DFT results

triclinic ordered Hf₀.₅Zr₀.₅O₂ (#2), substitutional Cr impurity at the Zr site, ordered alloy by G0W0@r2SCAN + r2SCAN relaxation energies (remark: less sure for a partly filled d or f shell; the host's gap may be too narrow; not converged with the cell's size; not checked against measurements) -> (1+/2+) level relative to the valence band maximum 0.84 eV
antimony adatom on free-standing single-layer 1T-PtS₂ by r2SCAN+rVV10 (remark: such values missed their lab check) -> acceptor ionization energy (1−/0) 1.30 eV, (1−/0) level's depth below the conduction band minimum 0.76 eV, vacuum-aligned ε(0/-1) -5.38 eV
4H-SiC (P63mc), Mg on Si's site next to a vacancy of C, on the hexagonal site of C and the quasi-cubic site of Si, net spin 1 μB at charge -1 and 0 μB at charge -2, in a metastable form at charge -1 by r²SCAN (remark: this method missed its lab check) -> (2−/1−) level relative to the valence band maximum 2.49 eV, (2−/1−) level's depth below the conduction band minimum 0.12 eV
monoclinic HfO₂, substitutional Pd impurity at the Hf site, N↑ − N↓ equivalent to 1 μB at q = -1 and 0 μB at q = -2, higher-lying local minimum at q = -1 by DD-r2SCAN -> (2−/1−) level relative to the valence band maximum 2.45 eV, (2−/1−) level's depth below the conduction band minimum 4.13 eV
single Al interstitial in bond-switching amorphous SiO₂ of ordinary density, mean of per-cell minimum-energy sites by PBEsol on r2SCAN geometries (remark: not checked against measurements; the glass is a bond-switching model) -> (1+/3+) level relative to the valence band maximum 1.40 eV, (0/1+) level relative to the valence band maximum 3.75 eV
rhombohedral ordered PbZr₀.₅Ti₀.₅O₃ (#160), interstitial Cr by HSE (remark: a lower state may be missing; less sure for a partly filled d or f shell; the host's gap is unsure; this method missed its lab check) -> (3+/4+) level relative to the valence band maximum 0.64 eV, (3+/4+) level's depth below the conduction band minimum 3.29 eV, (2+/3+) level relative to the valence band maximum 1.94 eV, (2+/3+) level's depth below the conduction band minimum 1.99 eV
Pb on Sn's site in free-standing monolayer 1T-SnS2 by HSE (remark: such values missed their lab check) -> acceptor ionization energy (1−/0) 2.10 eV, (1−/0) level's depth below the conduction band minimum 0.43 eV, vacuum-aligned ε(0/-1) -5.34 eV, (2−/1−) level relative to the valence band maximum 2.67 eV, (2−/1−) level's depth below the conduction band minimum -0.15 eV, vacuum-aligned ε(-1/-2) -4.77 eV
P replacing one S atom in isolated 1L puckered SnS by rev-vdW-DF2 (remark: an unsure charge correction; such values missed their lab check) -> (1+/2+) level relative to the valence band maximum -0.51 eV, (1+/2+) level's depth below the conduction band minimum 2.01 eV, vacuum-aligned ε(+2/+1) -5.30 eV
Co on Se's site in free-standing monolayer 2H-WSe2 by dielectric-dependent range-separated hybrid r2SCAN (remark: such values missed their lab check) -> (0/1+) level relative to the valence band maximum 0.77 eV, donor ionization energy (0/1+) 1.81 eV, vacuum-aligned ε(+1/0) -5.00 eV, acceptor ionization energy (1−/0) 1.98 eV, (1−/0) level's depth below the conduction band minimum 0.59 eV, vacuum-aligned ε(0/-1) -3.78 eV
vanadium on Hf's site in free-standing monolayer 1T-HfS2 by r2SCAN+rVV10 (remark: the carrier is lower when delocalised; such values missed their lab check) -> (0/2+) level relative to the valence band maximum -0.42 eV, (0/2+) level's depth below the conduction band minimum 2.04 eV, vacuum-aligned ε(+2/0) -7.13 eV
monoclinic InGaZnO₄ (#10), In vacancy, cation-ordered structure, In site coordinated by 6 O, average distance 2.19 Å, total magnetic moment 2 μB for q = -1 and 1 μB for q = -2 by HSE (remark: one charge is never the lowest (negative U)) -> (2−/1−) level relative to the valence band maximum 1.29 eV, (2−/1−) level's depth below the conduction band minimum 1.73 eV
wurtzite AlN (P63mc), Mn on Al's site, in its lowest form at each charge by DD-r2SCAN (remark: not checked against measurements) -> (0/1+) level relative to the valence band maximum 1.65 eV, pressure coefficient of the (+1/0) transition level relative to the valence band maximum 13 meV/GPa, d(EC − ET)/dp, +1/0 level 31 meV/GPa
zinc-blende BP, interstitial Cu by HSE06 + a hydrogenic model with r2SCAN's band mass (remark: a lower state may be missing; less sure for a partly filled d or f shell; this method missed its lab check) -> (0/1+) level relative to the valence band maximum 1.91 eV, donor ionization energy (0/1+) 0.06 eV
excess Co atom in non-crystalline SiO₂, mean of per-cell minimum-energy sites by r2SCAN+rVV10 on r2SCAN geometries (remark: not checked against measurements; a learned potential made the glass; charge or spin leaves the guest in some cells; inside a band) -> (2+/3+) level relative to the valence band maximum -1.14 eV
h-BN (P63/mmc), In on B's site by r2SCAN+rVV10 with HSE06 band edges (remark: the host's gap may be too narrow) -> (0/1+) level relative to the valence band maximum 0.86 eV, donor ionization energy (0/1+) 4.66 eV
O interstitial in amorphous In-Zn-O (In:Zn = 1:1), at a site where it rests at charge 0 as a peroxide ion, with O bonded to Zn at 1.94 Å, In at 2.22 Å, Zn at 2.38 Å, and O bonded to Zn at 1.95 Å, In at 2.28 Å, Zn at 2.47 Å by HSE (remark: a learned potential made the glass; not checked against measurements, and a related check on crystals missed; one site in one model) -> (2−/0) level relative to the valence band maximum 1.49 eV